non-crystalline In–Ga–Zn oxide with [In]:[Ga]:[Zn] = 3:1:2, O atom (bonded to 2 In and 1 Zn; 2.14 Å from the defect) at interstitial H (charge -1; as a hydroxyl; nearest metals Zn at 2.6 Å, In at 2.8 Å, Ga at 2.8 Å, In at 2.8 Å and Zn at 2.9 Å)
functional: DFT (r2SCAN)
remark: not checked against measurements; a learned potential made the glass; it may ionize in a larger cell; metals trap two of the electrons, and in HSE06 such forms are almost never as stable as charge +1; without the cell's charged background, about 0.2 eV higher per unit of positive charge; with the core hole its sign may differ
O 1s binding energy shift without final-state effects, relative to the O average in the defect-free film: -0.37 eV
change in the atom's initial-state O 1s binding energy on introducing the defect: 0.14 eV

amorphous In-Zn oxide (In:Zn = 1:2), O atom (bonded to 1 In and 3 Zn; 3.09 Å from the defect) at an O vacancy (charge 0; the missing O was bonded to 2 In and 1 Zn; nearest metals Zn at 1.6 Å, In at 1.7 Å, In at 1.8 Å, In at 3.3 Å and Zn at 3.6 Å)
functional: DFT (r2SCAN)
remark: not checked against measurements; a learned potential made the glass; with the core hole its sign may differ
O 1s binding energy shift without final-state effects, relative to the O average in the defect-free film: -0.11 eV
change in the atom's initial-state O 1s binding energy on introducing the defect: 0.02 eV

amorphous In-Ga oxide (In:Ga = 1:2), O atom (bonded to 3 In and 1 Ga; 3.11 Å from the defect) at interstitial H (charge +1; as a hydroxyl; nearest metals Ga at 2.5 Å, In at 2.6 Å, Ga at 2.6 Å, In at 2.7 Å and In at 2.9 Å)
functional: DFT (r2SCAN)
remark: not checked against measurements; a learned potential made the glass; without the cell's charged background, about 0.2 eV higher per unit of positive charge; with the core hole its sign may differ
O 1s binding energy shift without final-state effects, relative to the O average in the defect-free film: -0.15 eV
change in the atom's initial-state O 1s binding energy on introducing the defect: 0.00 eV

non-crystalline In–Ga–Zn oxide with [In]:[Ga]:[Zn] = 1:4:1, O atom (bonded to 2 Ga and 1 Zn; 3.94 Å from the defect) at interstitial H (charge +1; as a hydroxyl; nearest metals Ga at 2.3 Å, Ga at 2.4 Å, Zn at 2.5 Å, Zn at 2.6 Å and Ga at 3.1 Å)
functional: DFT (r2SCAN)
remark: not checked against measurements; a learned potential made the glass; without the cell's charged background, about 0.2 eV higher per unit of positive charge; with the core hole its sign may differ
O 1s binding energy shift without final-state effects, relative to the O average in the defect-free film: -0.74 eV
change in the atom's initial-state O 1s binding energy on introducing the defect: 0.08 eV

amorphous In-Ga-O with In:Ga = 1:1, O atom (bonded to 3 In and 1 Ga; 3.58 Å from the defect) at interstitial H (charge +1; as a hydroxyl; nearest metals Ga at 2.4 Å, Ga at 2.5 Å, Ga at 2.5 Å, Ga at 2.6 Å and In at 3.2 Å)
functional: DFT (r2SCAN)
remark: not checked against measurements; a learned potential made the glass; without the cell's charged background, about 0.2 eV higher per unit of positive charge; with the core hole its sign may differ
O 1s binding energy shift without final-state effects, relative to the O average in the defect-free film: -0.04 eV
change in the atom's initial-state O 1s binding energy on introducing the defect: -0.04 eV

amorphous In-Zn oxide (In:Zn = 1:5), O atom (of a hydroxyl; neighbours Zn at 1.99 Å (which has 4 O), Zn at 2.04 Å (4 O), Zn at 2.16 Å (5 O); H at 1.024 Å; 1.02 Å from the defect) at interstitial H (charge +1; as a hydroxyl; nearest metals Zn at 2.2 Å, Zn at 2.4 Å, Zn at 2.5 Å, Zn at 2.6 Å and Zn at 3.0 Å)
functional: DFT (r2SCAN)
remark: not checked against measurements; a learned potential made the glass; includes a lasting rearrangement of the glass; without the cell's charged background, about 0.2 eV higher per unit of positive charge; with the core hole its sign may differ
O 1s binding energy shift without final-state effects, relative to the O average in the defect-free film: 0.72 eV
change in the atom's initial-state O 1s binding energy on introducing the defect: 0.75 eV

non-crystalline In–Ga–Zn oxide with [In]:[Ga]:[Zn] = 3:2:1, O atom (bonded to 3 In and 1 Ga; to 3 In without the defect; 3.51 Å from the defect) at an O vacancy (charge 0; the missing O was bonded to 1 In, 1 Ga and 2 Zn; nearest metals Ga at 1.7 Å, Zn at 2.0 Å, In at 2.4 Å, Zn at 2.5 Å and Ga at 3.2 Å)
functional: DFT (r2SCAN)
remark: not checked against measurements; a learned potential made the glass; with the core hole its sign may differ
O 1s binding energy shift without final-state effects, relative to the O average in the defect-free film: 0.60 eV
change in the atom's initial-state O 1s binding energy on introducing the defect: 0.66 eV

amorphous In-Zn-O with In:Zn = 5:1, O atom (neighbours Zn at 1.93 Å (which has 4 O), In at 2.07 Å (6 O), In at 2.10 Å (5 O)), defect-free, quenched sample 6
functional: DFT (r2SCAN)
remark: not checked against measurements; a learned potential made the glass
O 1s binding energy shift without final-state effects, relative to the O average in the defect-free film: -0.28 eV

amorphous In-Ga-O with In:Ga = 1:5, O atom (bonded to 3 Ga; 3.11 Å from the defect) at interstitial H (charge -1; as a hydroxyl; nearest metals Ga at 2.4 Å, Ga at 2.6 Å, Ga at 2.7 Å, Ga at 2.7 Å and Ga at 2.8 Å)
functional: DFT (r2SCAN)
remark: not checked against measurements; a learned potential made the glass; metals trap two of the electrons, and in HSE06 such forms are almost never as stable as charge +1; without the cell's charged background, about 0.2 eV higher per unit of positive charge; with the core hole its sign may differ
O 1s binding energy shift without final-state effects, relative to the O average in the defect-free film: 0.00 eV
change in the atom's initial-state O 1s binding energy on introducing the defect: -0.05 eV

non-crystalline In–Ga–Zn oxide with [In]:[Ga]:[Zn] = 4:1:1, O atom (bonded to 2 In and 1 Ga; 3.69 Å from the defect) at an O vacancy (charge +2; the missing O was bonded to 2 In and 1 Ga; nearest metals In at 2.0 Å, Ga at 2.1 Å, In at 2.7 Å, Zn at 3.1 Å and Ga at 3.1 Å)
functional: DFT (r2SCAN)
remark: not checked against measurements; a learned potential made the glass; without the cell's charged background, about 0.2 eV higher per unit of positive charge; with the core hole its sign may differ
O 1s binding energy shift without final-state effects, relative to the O average in the defect-free film: -0.09 eV
change in the atom's initial-state O 1s binding energy on introducing the defect: 0.13 eV

non-crystalline In–Ga–Zn oxide with [In]:[Ga]:[Zn] = 1:1:2, O atom (bonded to 2 Ga and 1 Zn; to 1 Ga and 2 Zn without the defect; 3.13 Å from the defect) at interstitial H (charge -1; as H on metal; nearest metals Ga at 1.6 Å, In at 2.2 Å, Zn at 2.6 Å, Zn at 2.7 Å and Ga at 3.6 Å)
functional: DFT (r2SCAN)
remark: not checked against measurements; a learned potential made the glass; usually not the lowest form at this charge; includes a lasting rearrangement of the glass; without the cell's charged background, about 0.2 eV higher per unit of positive charge; with the core hole its sign may differ
O 1s binding energy shift without final-state effects, relative to the O average in the defect-free film: 0.14 eV
change in the atom's initial-state O 1s binding energy on introducing the defect: 0.56 eV

amorphous Ga2O3, O atom (bonded to 3 Ga; 3.86 Å from the defect) at interstitial H (charge -1; as a hydroxyl; nearest metals Ga at 2.3 Å, Ga at 2.3 Å, Ga at 2.4 Å, Ga at 2.5 Å and Ga at 2.9 Å)
functional: DFT (r2SCAN)
remark: not checked against measurements; a learned potential made the glass; metals trap two of the electrons; includes a lasting rearrangement of the glass; without the cell's charged background, about 0.2 eV higher per unit of positive charge; with the core hole its sign may differ
O 1s binding energy shift without final-state effects, relative to the O average in the defect-free film: -0.12 eV
change in the atom's initial-state O 1s binding energy on introducing the defect: 0.07 eV

amorphous Ga-Zn oxide (Ga:Zn = 2:1), O atom (bonded to 3 Ga; 3.80 Å from the defect) at interstitial H (charge +1; as a hydroxyl; nearest metals Ga at 2.2 Å, Ga at 2.4 Å, Ga at 2.6 Å, Ga at 3.1 Å and Zn at 3.3 Å)
functional: DFT (r2SCAN)
remark: not checked against measurements; a learned potential made the glass; without the cell's charged background, about 0.2 eV higher per unit of positive charge; with the core hole its sign may differ
O 1s binding energy shift without final-state effects, relative to the O average in the defect-free film: 0.26 eV
change in the atom's initial-state O 1s binding energy on introducing the defect: -0.04 eV

amorphous In-Zn-O with In:Zn = 1:1, O atom (of a hydroxyl; neighbours Zn at 1.98 Å (which has 3 O), In at 2.30 Å (6 O), Zn at 2.40 Å (5 O); H at 0.991 Å; 0.99 Å from the defect) at interstitial H (charge -1; as a hydroxyl; nearest metals Zn at 2.3 Å, In at 2.5 Å, Zn at 2.5 Å, Zn at 2.7 Å and In at 3.0 Å)
functional: DFT (r2SCAN)
remark: not checked against measurements; a learned potential made the glass; it may ionize in a larger cell; metals trap two of the electrons, and in HSE06 such forms are almost never as stable as charge +1; includes a lasting rearrangement of the glass; without the cell's charged background, about 0.2 eV higher per unit of positive charge; with the core hole its sign may differ
O 1s binding energy shift without final-state effects, relative to the O average in the defect-free film: 0.10 eV
change in the atom's initial-state O 1s binding energy on introducing the defect: 0.57 eV

amorphous In-Ga-Zn oxide (In:Ga:Zn = 2:3:1), O atom (bonded to 2 In and 1 Ga; 2.77 Å from the defect) at an O vacancy (charge 0; the missing O was bonded to 1 In, 1 Ga and 2 Zn; nearest metals Ga at 1.3 Å, Zn at 1.8 Å, Zn at 1.9 Å, In at 2.4 Å and In at 3.3 Å)
functional: DFT (r2SCAN)
remark: not checked against measurements; a learned potential made the glass; with the core hole its sign may differ
O 1s binding energy shift without final-state effects, relative to the O average in the defect-free film: -0.36 eV
change in the atom's initial-state O 1s binding energy on introducing the defect: 0.02 eV

amorphous In-Ga oxide (In:Ga = 3:1), O atom (bonded to 4 In; 3.07 Å from the defect) at an O vacancy holding one H (charge +1; as H on metal; the missing O was bonded to 3 In and 1 Ga; nearest metals Ga at 1.8 Å, In at 2.2 Å, In at 2.3 Å, In at 2.8 Å and Ga at 3.4 Å)
functional: DFT (r2SCAN)
remark: not checked against measurements; a learned potential made the glass; without the cell's charged background, about 0.2 eV higher per unit of positive charge; with the core hole its sign may differ
O 1s binding energy shift without final-state effects, relative to the O average in the defect-free film: 0.35 eV
change in the atom's initial-state O 1s binding energy on introducing the defect: 0.12 eV

amorphous Ga-Zn-O with Ga:Zn = 1:1, O atom (neighbours Zn at 1.91 Å (which has 4 O), Zn at 1.95 Å (3 O), Zn at 2.04 Å (4 O), Zn at 2.07 Å (4 O); 2.75 Å from the defect) at an O vacancy with one H 2.2 Å away (charge -1; as H on metal; the missing O was bonded to 2 Ga and 2 Zn; the metals nearest to the vacant site are Ga at 1.4 Å, Ga at 1.6 Å, Zn at 2.1 Å, Zn at 2.6 Å and Zn at 2.7 Å)
functional: DFT (r2SCAN)
remark: not checked against measurements; a learned potential made the glass; metals trap two of the electrons; without the cell's charged background, about 0.2 eV higher per unit of positive charge; with the core hole its sign may differ
O 1s binding energy shift without final-state effects, relative to the O average in the defect-free film: -0.51 eV
change in the atom's initial-state O 1s binding energy on introducing the defect: 0.56 eV

amorphous InGaZnO4, O atom (bonded to 1 In, 1 Ga and 1 Zn; 2.47 Å from the defect) at an O vacancy with one H 2.7 Å away (charge -1; as H on metal; the missing O was bonded to 1 In and 2 Zn; the metals nearest to the vacant site are Zn at 1.2 Å, Zn at 1.8 Å, In at 2.3 Å, Ga at 2.9 Å and Ga at 2.9 Å)
functional: DFT (r2SCAN)
remark: not checked against measurements; a learned potential made the glass; metals trap two of the electrons, and in HSE06 such forms are almost never as stable as charge +1; without the cell's charged background, about 0.2 eV higher per unit of positive charge; with the core hole its sign may differ
O 1s binding energy shift without final-state effects, relative to the O average in the defect-free film: 0.15 eV
change in the atom's initial-state O 1s binding energy on introducing the defect: 0.19 eV

non-crystalline In–Ga–Zn oxide with [In]:[Ga]:[Zn] = 2:1:1, O atom (neighbours Ga at 1.83 Å (which has 4 O), Zn at 1.90 Å (4 O), In at 2.18 Å (3 O); 2.27 Å from the defect) at an O vacancy holding one H (charge -1; as H on metal; the missing O was bonded to 1 In and 2 Ga; nearest metals Ga at 1.9 Å, Ga at 2.0 Å, In at 2.3 Å, In at 3.0 Å and Zn at 3.5 Å)
functional: DFT (r2SCAN)
remark: not checked against measurements; a learned potential made the glass; it may ionize in a larger cell; metals trap two of the electrons, and in HSE06 such forms are almost never as stable as charge +1; without the cell's charged background, about 0.2 eV higher per unit of positive charge; with the core hole its sign may differ
O 1s binding energy shift without final-state effects, relative to the O average in the defect-free film: -0.10 eV
change in the atom's initial-state O 1s binding energy on introducing the defect: 0.35 eV

amorphous Ga-Zn-O with Ga:Zn = 5:1, O atom (bonded to 3 Ga; 3.68 Å from the defect) at interstitial H (charge +1; as a hydroxyl; nearest metals Ga at 2.4 Å, Ga at 2.4 Å, Ga at 2.8 Å, Zn at 2.9 Å and Ga at 3.0 Å)
functional: DFT (r2SCAN)
remark: not checked against measurements; a learned potential made the glass; without the cell's charged background, about 0.2 eV higher per unit of positive charge; with the core hole its sign may differ
O 1s binding energy shift without final-state effects, relative to the O average in the defect-free film: 0.04 eV
change in the atom's initial-state O 1s binding energy on introducing the defect: 0.03 eV

amorphous In-Ga-Zn oxide (In:Ga:Zn = 1:1:4), O atom (bonded to 1 Ga and 3 Zn; 2.71 Å from the defect) at an O vacancy with one H 2.1 Å away (charge -1; as H on metal; the missing O was bonded to 1 Ga and 2 Zn; the metals nearest to the vacant site are Ga at 1.5 Å, Zn at 1.6 Å, Zn at 1.9 Å, Ga at 3.3 Å and Zn at 3.4 Å)
functional: DFT (r2SCAN)
remark: not checked against measurements; a learned potential made the glass; it may ionize in a larger cell; metals trap two of the electrons, and in HSE06 such forms are almost never as stable as charge +1; without the cell's charged background, about 0.2 eV higher per unit of positive charge; with the core hole its sign may differ
O 1s binding energy shift without final-state effects, relative to the O average in the defect-free film: -0.60 eV
change in the atom's initial-state O 1s binding energy on introducing the defect: -0.22 eV

non-crystalline In–Ga–Zn oxide with [In]:[Ga]:[Zn] = 1:3:2, O atom (bonded to 1 In and 2 Ga; 3.76 Å from the defect) at an O vacancy (charge 0; the missing O was bonded to 2 Ga and 1 Zn; nearest metals Ga at 1.5 Å, Ga at 1.6 Å, Zn at 1.9 Å, Ga at 3.5 Å and Zn at 3.5 Å)
functional: DFT (r2SCAN)
remark: not checked against measurements; a learned potential made the glass; with the core hole its sign may differ
O 1s binding energy shift without final-state effects, relative to the O average in the defect-free film: -0.12 eV
change in the atom's initial-state O 1s binding energy on introducing the defect: -0.09 eV

amorphous Ga-Zn-O with Ga:Zn = 1:5, O atom (bonded to 4 Zn; 3.14 Å from the defect) at an O vacancy (charge 0; the missing O was bonded to 1 Ga and 2 Zn; nearest metals Zn at 1.6 Å, Zn at 1.6 Å, Ga at 2.4 Å, Zn at 2.7 Å and Zn at 2.8 Å)
functional: DFT (r2SCAN)
remark: not checked against measurements; a learned potential made the glass; with the core hole its sign may differ
O 1s binding energy shift without final-state effects, relative to the O average in the defect-free film: -0.23 eV
change in the atom's initial-state O 1s binding energy on introducing the defect: -0.16 eV

amorphous In-Ga-Zn oxide (In:Ga:Zn = 3:1:1), O atom (bonded to 1 In and 2 Ga; 2.67 Å from the defect) at an O vacancy holding one H (charge +1; as H on metal; the missing O was bonded to 3 In and 1 Zn; nearest metals In at 2.1 Å, In at 2.2 Å, Zn at 2.2 Å, In at 2.4 Å and Ga at 2.9 Å)
functional: DFT (r2SCAN)
remark: not checked against measurements; a learned potential made the glass; without the cell's charged background, about 0.2 eV higher per unit of positive charge; with the core hole its sign may differ
O 1s binding energy shift without final-state effects, relative to the O average in the defect-free film: -0.17 eV
change in the atom's initial-state O 1s binding energy on introducing the defect: 0.13 eV

non-crystalline In–Ga–Zn oxide with [In]:[Ga]:[Zn] = 2:1:3, O atom (bonded to 2 In and 2 Zn; 2.71 Å from the defect) at an O vacancy with one H 3.7 Å away (charge +1; as H on metal; the missing O was bonded to 3 In and 2 Zn; the metals nearest to the vacant site are Zn at 2.2 Å, In at 2.2 Å, In at 2.3 Å, In at 2.5 Å and Zn at 2.5 Å)
functional: DFT (r2SCAN)
remark: not checked against measurements; a learned potential made the glass; without the cell's charged background, about 0.2 eV higher per unit of positive charge; with the core hole its sign may differ
O 1s binding energy shift without final-state effects, relative to the O average in the defect-free film: -0.34 eV
change in the atom's initial-state O 1s binding energy on introducing the defect: 0.01 eV

amorphous In-Ga-O with In:Ga = 2:1, O atom (bonded to 4 In; 3.41 Å from the defect) at an O vacancy (charge +2; the missing O was bonded to 2 In and 1 Ga; nearest metals In at 2.0 Å, In at 2.1 Å, Ga at 2.4 Å, In at 2.9 Å and Ga at 3.4 Å)
functional: DFT (r2SCAN)
remark: not checked against measurements; a learned potential made the glass; includes a lasting rearrangement of the glass; without the cell's charged background, about 0.2 eV higher per unit of positive charge; with the core hole its sign may differ
O 1s binding energy shift without final-state effects, relative to the O average in the defect-free film: -0.27 eV
change in the atom's initial-state O 1s binding energy on introducing the defect: 0.02 eV

non-crystalline In–Ga–Zn oxide with [In]:[Ga]:[Zn] = 10:1:1, O atom (bonded to 4 In; 3.60 Å from the defect) at an O vacancy (charge 0; the missing O was bonded to 4 In; nearest metals In at 1.5 Å, In at 1.9 Å, In at 2.4 Å, In at 2.6 Å and In at 3.7 Å)
functional: DFT (r2SCAN)
remark: not checked against measurements; a learned potential made the glass; includes a lasting rearrangement of the glass; with the core hole its sign may differ
O 1s binding energy shift without final-state effects, relative to the O average in the defect-free film: 0.19 eV
change in the atom's initial-state O 1s binding energy on introducing the defect: 0.08 eV

amorphous In-Zn-O with In:Zn = 2:1, O atom (bonded to 3 In and 1 Zn; 2.58 Å from the defect) at interstitial H (charge -1; as a hydroxyl; nearest metals Zn at 2.5 Å, Zn at 2.6 Å, In at 2.7 Å, In at 2.8 Å and In at 2.9 Å)
functional: DFT (r2SCAN)
remark: not checked against measurements; a learned potential made the glass; metals trap two of the electrons, and in HSE06 such forms are almost never as stable as charge +1; includes a lasting rearrangement of the glass; without the cell's charged background, about 0.2 eV higher per unit of positive charge; with the core hole its sign may differ
O 1s binding energy shift without final-state effects, relative to the O average in the defect-free film: -0.62 eV
change in the atom's initial-state O 1s binding energy on introducing the defect: -0.23 eV

amorphous In-Zn-O with In:Zn = 1:3, O atom (bonded to 1 In and 3 Zn; 2.90 Å from the defect) at an O vacancy holding one H (charge -1; as H on metal; the missing O was bonded to 1 In and 3 Zn; nearest metals In at 1.7 Å, Zn at 1.9 Å, Zn at 2.0 Å, Zn at 2.2 Å and Zn at 3.1 Å)
functional: DFT (r2SCAN)
remark: not checked against measurements; a learned potential made the glass; it may ionize in a larger cell; metals trap two of the electrons, and in HSE06 such forms are almost never as stable as charge +1; without the cell's charged background, about 0.2 eV higher per unit of positive charge; with the core hole its sign may differ
O 1s binding energy shift without final-state effects, relative to the O average in the defect-free film: -0.58 eV
change in the atom's initial-state O 1s binding energy on introducing the defect: -0.17 eV

amorphous Ga-Zn-O with Ga:Zn = 1:2, O atom (bonded to 4 Zn; 3.00 Å from the defect) at an O vacancy holding two H (charge +2; as one H on metal and a hydroxyl; the missing O was bonded to 4 Zn; nearest metals Zn at 1.8 Å, Zn at 1.9 Å, Zn at 2.1 Å, Zn at 2.4 Å and Zn at 3.4 Å)
functional: DFT (r2SCAN)
remark: not checked against measurements; a learned potential made the glass; without the cell's charged background, about 0.2 eV higher per unit of positive charge; with the core hole its sign may differ
O 1s binding energy shift without final-state effects, relative to the O average in the defect-free film: 0.04 eV
change in the atom's initial-state O 1s binding energy on introducing the defect: 0.15 eV